{"formula": "V3C2", "sg": "Cmcm", "xc": "r2SCAN", "cell parameter a [Å]": 2.921, "cell parameter along the b axis [Å]": 9.379, "length of lattice vector c [Å]": 7.082}
{"formula": "trigonal HgZn5Se3Te3", "sg": "#156", "xc": "HSE06", "computed largest energy gap near the Fermi level [eV]": 1.157, "computed energy gap between occupied and unoccupied states [eV]": 1.157}
{"formula": "monoclinic MgCd2Cl6", "sg": "#12", "case": "atomically thin sheet, 3 layers", "xc": "rVV10", "hole effective mass (harmonic mean over directions) [m_e]": 2.459}
{"formula": "FeZn2", "sg": "Cmcm", "case": "(001) surface, 10.5 Å film", "xc": "HISS", "magnetization M [μ_B/atom]": 0.96}
{"formula": "trigonal Ga3Al3N5As", "sg": "#156", "case": "neutral Al vacancy (V(Al)) (site 3 of 3), 48-atom cell", "xc": "r2SCAN", "DOS within ~0.4 eV of E_F [states/eV per atom]": 0.070}
{"formula": "VAl12", "sg": "Im-3", "case": "(001) surface, 11.3 Å film", "xc": "PBEsol", "E_surf [J/m2]": 1.25}
{"formula": "tetragonal Zr2Sb", "sg": "#139", "case": "(100) surface, 6.1 Å film", "xc": "r2SCAN+SOC", "computed VBM–CBM gap [eV]": 0.00}
{"formula": "Ca2Ni3GaSi4", "sg": "C222", "xc": "HSE12s", "DOS within ~0.4 eV of E_F [states/eV per atom]": 0.296}
{"formula": "Mg2RuSn", "sg": "P63/mmc", "case": "(11-20) surface, 9.1 Å film", "xc": "MS-B86bl", "DOS within ~0.2 eV of E_F [states/eV per atom]": 0.506}
{"formula": "rhombohedral RhTeS2", "sg": "#166", "xc": "r2SCAN+SOC", "average volume per atom [Å³/atom]": 21.2}
{"formula": "Sc5Sb3S", "sg": "P-31m", "case": "P substituting for S, 1 in 6", "xc": "optB88-vdW", "DOS within ~0.4 eV of E_F [states/eV per atom]": 0.742}
{"formula": "NiO", "sg": "I4/mmm", "xc": "LAK", "largest atomic spin magnetic moment [μ_B]": 1.713, "experiment": "NiO (Fm-3m): ordered moment 1.8 μB (for Ni, antiferromagnetic)"}
{"formula": "monoclinic BaCuCrTe3", "sg": "#11", "case": "neutral Te interstitial (Te(i)), 24-atom cell, from the pure elements", "xc": "LDA", "remark": "doubtful: it includes the strain energy of another functional's geometry", "formation energy [eV]": 0.36}
{"formula": "chalcopyrite CdSiAs2", "sg": "I-42d", "xc": "SevenNet-l3i5 (machine-learned potential)", "bulk elastic modulus [GPa]": 57}
{"formula": "tetragonal LiCd2GaS4", "sg": "#121", "xc": "r2SCAN", "cell parameter a [Å]": 5.749, "length of lattice vector c [Å]": 11.01}
{"formula": "tetragonal ordered Ba2.5Ca0.5Mg2", "sg": "#123", "xc": "BEEF-vdW", "DOS within ~0.4 eV of E_F [states/eV per atom]": 1.122}